{"compound": "amorphous Si3N4 with 4.3 NH2 and 4.3 NH per nm²", "system": "reaction [C4H11O3Si]* + Mo(CO)6 → [C4H11O3Si]Mo(CO)5* + CO at a full inhibitor layer of butyltrihydroxysilane (bound by Si(nBu)(OH)3 + NH2* → SiC4H11O3* + NH3; 3.4 per nm²), 1.16 nm² cell", "method": "r²SCAN+rVV10", "remark": "not checked against measurements; its edge-sharing tetrahedra may be unusually reactive; one patch of a glass that a learned potential made; the separated products may be too high; the slab has a lower form", "E(separated products) − E(separated reactants) [eV]": 1.28}
{"compound": "a-InGaZnO₄ (cooling rate 270 K/ps)", "system": "In atom (neighbours O at 2.07, 2.10, 2.10, 2.16 and 2.44 Å; nearest metal In at 3.13 Å; 3.77 Å from the defect) at interstitial H (charge +1; as a hydroxyl; nearest metals Ga at 2.6 Å, Zn at 2.7 Å, In at 2.7 Å, In at 3.0 Å and In at 3.0 Å)", "method": "r²SCAN ΔSCF", "remark": "not checked against measurements; a learned potential made the glass; includes a lasting rearrangement of the glass; without the cell's charged background, about 0.2 eV higher per unit of positive charge", "In 3d core-level binding energy shift relative to the In average in the defect-free film [eV]": 0.22}
{"compound": "the product complex of the gas-phase ligand exchange MoF6 + Al(C2H5)3 → Mo(C2H5)F5 + Al(C2H5)2F", "system": "singlet", "method": "PBE0-D3(BJ)//ωB97X-D3(BJ)", "remark": "not checked against measurements", "enthalpy relative to the separated reactants at 298 K [kJ mol⁻¹]": -182.4}
{"compound": "freestanding anatase-phase (I41/amd) TiO₂ nanosheet with (001) faces and 6 cation layers", "system": "3 × (NH in place of O) per 57 Å² on each face, 2×2 supercell", "method": "one-shot HSE06 on r²SCAN+rVV10 orbitals and geometries", "remark": "not checked against measurements; these methods wrongly put other TiO2 phases below rutile", "energy relative to the bulk rutile (P42/mnm) phase and free NH3 and H2O at 0 K [meV per cation]": 428.1, "parent-crystal energy referenced to the bulk P42/mnm rutile phase [meV per cation]": -90.5}
{"compound": "AlCl₂I/NiAl(110) with mixed Al/Ni termination", "method": "optB88-vdW//rev-vdW-DF2", "remark": "the same calculation in rev-vdW-DF2 missed its lab check on binding energies; a pose with a barely broken bond is lower; some starts fell apart, so it may be short-lived", "adsorption free energy in the harmonic approximation at 200 °C and 10 Pa [eV]": -0.53, "adsorption free energy in the harmonic approximation at 300 °C and 10 Pa [eV]": -0.28, "adsorption free energy in the harmonic approximation at 400 °C and 10 Pa [eV]": -0.02}
{"compound": "Si", "space_group": "Fd-3m", "system": "glide on (111) with slip vector 1/6[11-2], glide-set plane, n-type with a carrier density of 2×10²⁰ cm^-3", "method": "HSE06 on r²SCAN geometries", "remark": "not checked against measurements", "unstable stacking fault energy γ_usf with relaxation only normal to the slip plane [mJ/m²]": 2008, "generalised stacking fault energy at complete slip, with relaxation restricted to the normal direction [mJ/m²]": 54.5}
{"compound": "amorphous HfO2 on amorphous InGa3Zn2O8", "system": "Zn atom (bonded to 4 O at 1.99 to 2.02 Å; 1.0 Å into the amorphous InGa3Zn2O8 from the interface) in a stack", "method": "HSE06 ΔSCF", "remark": "atoms' shifts narrowly missed their lab check; one small model of the interface", "Zn 2p chemical shift from the average binding energy in the bulk-like region of the amorphous InGa₃Zn₂O₈ [eV]": 0.08}
{"compound": "Pt(111), with a quarter layer of O in fcc hollows (2×2)", "system": "etch step *Pt + *OH + HF(g) → *Pt-F + H2O(g) (HF turning OH into H2O; once the site has reacted with 1 HF), 1.07 nm² cell", "method": "r²SCAN+rVV10", "remark": "not checked against measurements; its electronic state is in doubt", "energy of adsorption before the reaction step (negative if bound) [eV]": -0.51, "energy of reaction between the separated reactants and the separated products [eV]": 0.50, "lowest reaction energy found among the sites, separated reactants to separated products [eV]": 0.40, "ΔE from separated reactants to adsorbed products, prior to desorption [eV]": -0.97, "desorption energy (E_des) of the gas-phase product [eV]": 1.47}
{"compound": "clean Cu₂O(111) surface", "system": "surface O atom (bonded to 4 Cu; 2.5 Å below the surface's top heavy atom; one of 4 alike)", "method": "r²SCAN on r²SCAN+rVV10 geometries", "remark": "another termination may be more stable; the surface is metastable, as it has a lower form", "ground-state Bader charge of O [e]": -1.09, "atoms-in-molecules (AIM) charge on O with the core vacancy present and its charge counted [e]": -0.75}
{"compound": "gas-phase dissociation CuCp⁻ → Cu⁻ + Cp", "method": "ωB97M-V//ωB97X-D3(BJ)", "remark": "not checked against measurements; a structure keeps a stray imaginary mode", "D(0 K) [eV]": 2.01}
{"compound": "NH₃/freestanding 1L-MoS₂ with V_S in the top S plane at a concentration of 1 per 16 sites of that plane", "system": "non-dissociative adsorption, θ = 0.72 nm⁻²", "method": "RPBE-D3//r²SCAN+rVV10", "remark": "not checked against measurements", "energy of adsorption, negative when adsorption is favorable [eV]": -0.15}
{"compound": "aqueous conversion of [Cu(C3H4N2)(OH)(H2O)3]⁺ (square pyramidal, doublet, ligand bound by 1 ring N, protonated at ring N) to [Cu(C3H4N2)(OH)(H2O)4]⁺ (octahedral, doublet, ligand bound by 1 ring N, protonated at ring N)", "system": "balanced by liquid water; ligand, in any protonation state: pyrazole", "method": "r²SCAN-D4/SMD//B3LYP-D4 with no outer waters", "remark": "not checked against measurements", "standard Gibbs free energy change at 25 °C [kJ mol⁻¹]": 7.6}
{"compound": "*SiBr₃I → *SiBr₃ + *I on t-MoSi₂(112) (tetragonal phase, Si-terminated)", "method": "rev-vdW-DF2", "remark": "not checked against measurements; an adsorbate has partly split", "ΔE of reaction with adsorbates at infinite separation [eV]": -1.21}
{"compound": "Hf₂Si₂O₅N₂ in non-crystalline form", "system": "reaction Si-O + HF → Si-F + H-O of one molecule with one Si-O bond, at one 1.59 Å bond picked as typical, with the attacked Si bonded to 2 O and 2 N, and the leaving O to 1 Si and 1 Hf at an angle of 171° to the bond", "method": "r²SCAN+rVV10", "remark": "this method missed its lab check on reaction energies; a learned potential made the glass; other bonds change too; the search is unsure in glasses with a metal; the attacked bond doesn't fully break", "Gibbs free energy of reaction at 25 °C with each gas at 1 bar [eV]": 0.05, "Gibbs free energy of reaction at 400 °C with each gas at 1 bar [eV]": 0.64, "Gibbs free energy of reaction at 900 °C with each gas at 1 bar [eV]": 1.40}
{"compound": "B2 YIn", "space_group": "Pm-3m", "system": "r2SCAN structure", "method": "HSE06", "specific Sharvin conductance, (001) plane [×10¹⁵ S/m²]": 0.344, "specific Sharvin conductance, (110) plane [×10¹⁵ S/m²]": 0.358, "specific Sharvin conductance, (111) plane [×10¹⁵ S/m²]": 0.355}
{"compound": "gas-phase dissociative ionization e⁻ + NiH(acac) → Ni(acac) + H⁺ + 2 e⁻", "system": "acac: acetylacetonato", "method": "ωB97M-V//ωB97X-D3(BJ)", "remark": "not checked against measurements", "thermochemical reaction threshold ΔE(0 K) [eV]": 15.82}
{"compound": "bare CoSi2(111), ending in a Si-Co-Si trilayer", "system": "C atom (bonded to 3 H and C; one of 4 alike) of intact adsorbed Si(OEt)4, coverage 0.91 per nm²", "method": "r²SCAN ΔSCF on r²SCAN+rVV10 geometries", "remark": "its lab check passed, but had no case like this; the hole is probably overscreened in this small cell", "C 1s BE (vs. E_F, one-point calibration to experiment) [eV]": 285.13}
{"compound": "gaseous Pt(OAc)⁻", "system": "singlet, rearranged, anion of: (acetato)platinum", "method": "ωB97X-D3(BJ)", "E_ZPE [eV]": 1.383, "lowest harmonic vibrational wavenumber [cm⁻¹]": 100, "highest harmonic frequency [cm⁻¹]": 3154}
{"compound": "Ba₂BiSb₂", "space_group": "Immm", "system": "r2SCAN-relaxed structure, a < b < c", "method": "r²SCAN with spin–orbit coupling + Boltzmann transport with a constant relaxation time", "remark": "the same calculation in r2SCAN missed its lab check on Hall coefficients for a constant mean free path; without dispersion, so weakly bound layers or chains may lie too far apart; a component's sign depends on the scattering that is assumed; so anisotropic that a polycrystal's value can lie far from the mean", "weak-field ordinary Hall coefficient at 295 K with the magnetic field along the a axis [×10⁻¹⁰ m³/C]": -8.00, "ordinary low-field Hall coefficient R_H for B ∥ b at 295 K (negative for electrons) [×10⁻¹⁰ m³/C]": -13.8, "low-field ordinary Hall coefficient R_H at 295 K for B ∥ c [×10⁻¹⁰ m³/C]": 7.46, "ordinary Hall coefficient R_0 in the weak-field limit at 295 K, averaged over directions (negative for electron-like carriers) [×10⁻¹⁰ m³/C]": -4.78}
{"compound": "reactant complex of the gas-phase ligand exchange Ru(Me-amd)2(CO)2 + AlH3 → RuH(Me-amd)(CO)2 + AlH2(Me-amd)", "system": "singlet; Me-amd: N,N'-dimethylacetamidinate", "method": "ωB97X-D3(BJ)", "ΔS(298 K, 1 bar) relative to separated reactants [J/(mol K)]": -185.1, "Hirshfeld charge of the first reactant fragment [e]": 0.37}
{"compound": "perovskite-type SrTiO₃/BaTiO₃ superlattice with (110) interfaces", "system": "3/1 cation-plane sequence, zero-stress Pm cell", "method": "PBEsol", "remark": "not checked against measurements; its symmetry isn't settled", "lowest optical phonon frequency ω(Γ) for the 40-atom cell with no LO-TO correction [cm⁻¹]": 28, "frequency of the highest zone-center optical mode (40 atoms per cell, no LO/TO splitting) [cm⁻¹]": 819}
{"compound": "amorphous Al₂O₃ with 7.2 OH per 100 Å² of surface", "system": "reaction O-H* + MoCp2H2 → O-MoH2(C5H5)* + CpH (MoCp2H2 = bis(cyclopentadienyl)dihydridomolybdenum) at a full inhibitor layer of acetic acid (bound by AcOH + OH* → C2H3O2* + H2O; 5.4 per nm²), less one molecule per cell,, 10 Pa gas pressure, 1.11 nm² cell", "method": "transition-state theory on ωB97M-V//r²SCAN+rVV10", "remark": "not checked against measurements; a higher saddle may lie on the way; an unconfirmed saddle; one patch of a glass that a learned potential made; the reference layer relaxed to a lower form; the separated products may be too high; the slab has a lower form; with estimated vibrations", "log10 of the net rate per site in s⁻¹ at 150 °C, ignoring competing reactions": -39.7, "log10 of the net rate per site in s⁻¹ at 250 °C, ignoring competing reactions": -32.3, "log10 of the net rate per site in s⁻¹ at 350 °C, ignoring competing reactions": -27.2}
{"compound": "In-Ga-Zn oxide (amorphous, 1:3:2 metal atomic ratio)", "system": "Ga atom (bonded to 4 O; 3.64 Å from the defect) at an O vacancy holding one H (charge +1; as H on metal; the missing O was bonded to 3 Ga; nearest metals Ga at 1.7 Å, Ga at 2.0 Å, Ga at 2.2 Å, Ga at 3.5 Å and Ga at 3.5 Å)", "method": "r2SCAN", "remark": "not checked against measurements; a learned potential made the glass; without the cell's charged background, about 0.2 eV higher per unit of positive charge; with the core hole its sign may differ", "initial-state chemical shift of the Ga 1s binding energy from its mean in the defect-free film [eV]": -0.30, "initial-state contribution to the Ga 1s binding energy shift, referenced to the same atom with no defect present [eV]": 0.08}
{"compound": "NiSi", "space_group": "Pnma", "system": "Cl_Si defect", "method": "RPBE", "remark": "not checked against measurements", "formation energy relative to the most stable Cl site in the extreme Ni-rich limit, where a native defect has zero formation energy [eV]": 0.00, "formation energy relative to the most stable Cl site in the extreme Si-rich limit, where a native defect has zero formation energy [eV]": 0.42, "defect formation energy relative to the lowest-energy Cl site, with chemical potentials halfway between their extremes [eV]": 0.00}
{"compound": "elementary step CH₃CNCH₃* + O* → CH₃NCCH₂* + OH* on Cu(111)", "method": "rev-vdW-DF2", "remark": "this method missed its lab check", "barrier height from the separately adsorbed reactants [eV]": 0.67}
{"compound": "gaseous Mn(CO)5⁺", "system": "cation of: pentacarbonylmanganese", "method": "ωB97M-V//ωB97X-D3(BJ)", "ground-state spin multiplicity (2S + 1)": 1}
{"compound": "wurtzite GaN", "space_group": "P63mc", "system": "Si on Ga's site next to a vacancy of N, net spin 1 μB at charge +1 and 0 μB at charge 0", "method": "DD-r²SCAN + one-dimensional multiphonon theory with HSE06 coupling", "remark": "the pair isn't bound at some charges; other routes probably dominate; such values missed their lab check badly, and real capture can be far faster", "direct multiphonon-emission cross section for conduction-band electron capture at room temperature, q = +1 [cm²]": 2e-16}
{"compound": "a 4-layer stack of InSe in AbbA BccB AbbA BaaB stacking", "system": "sites lettered from the bottom, anions in capitals", "method": "r²SCAN+rVV10", "vertical distance between the adjacent surface atomic planes of layers 1 and 2, counted from the bottom [Å]": 3.122, "vertical distance between the adjacent surface atomic planes of layers 2 and 3, counted from the bottom [Å]": 3.114, "vertical distance between the adjacent surface atomic planes of layers 3 and 4, counted from the bottom [Å]": 3.166}
{"compound": "gaseous YBr2", "system": "name: yttrium dibromide", "method": "r²SCAN-D4//ωB97X-D3(BJ)", "remark": "not checked against measurements", "ionisation energy (vertical) [eV]": 6.58, "adiabatic ionisation potential (AIP) [eV]": 6.47, "vertical EA [eV]": 1.20, "adiabatic EA [eV]": 1.29, "E(neutral) − E(anion) at the anion's equilibrium geometry [eV]": 1.44}
{"compound": "gaseous N(OH)⁺", "system": "doublet, cation of: hydroxonitrogen", "method": "ωB97X-D3(BJ)", "Hirshfeld charge on N [e]": 0.41, "net Hirshfeld charge of the hydroxide ligand [e]": 0.59, "Hirshfeld N_α − N_β for the N atom": 0.79, "unpaired spin population on the hydroxyl ligand from Hirshfeld analysis": 0.21}
{"compound": "antipolar HfO₂ (orthorhombic, Pbca, No. 61) with cation-site occupancies of 12.5% La and 6.25% Ti and a compensating O-site vacancy fraction of 3.12%", "system": "zero stress, one Hf₂₆La₄Ti₂O₆₂ special quasirandom structure (SQS)", "method": "PBEsol", "remark": "not checked against measurements; the polar phase is strongly distorted", "total energy relative to the ferroelectric orthorhombic phase (Pca21) [meV per formula unit]": -12.3}
{"compound": "amorphous Ga2O3", "system": "O atom (neighbours Ga at 1.83 Å (which has 3 O), Ga at 1.85 Å (4 O), Ga at 1.85 Å (4 O); 3.69 Å from the defect) at an O vacancy holding one H (charge 0; as H on metal; the missing O was bonded to 3 Ga; nearest metals Ga at 1.7 Å, Ga at 1.8 Å, Ga at 2.4 Å, Ga at 3.0 Å and Ga at 3.2 Å)", "method": "LAK on r²SCAN geometries", "remark": "a learned potential made the glass; this form is never the stable one in HSE06", "s-like net spin within the atom's PAW radius [electrons]": 0.006, "l = 1 projected spin population in the atom's PAW augmentation sphere [electrons]": 0.079}